At the DFT-HSE06 level, AsBeLi(100) surface in P4/nmm, #129 (7.5 Å thick film) shows an electron affinity of 2.52 eV.

At the DFT-PBE level, an isolated sheet of ordered SnTe0.75S0.75Se0.5 shows a density of states within about 0.4 eV of the Fermi level of 0.205 states/eV per atom.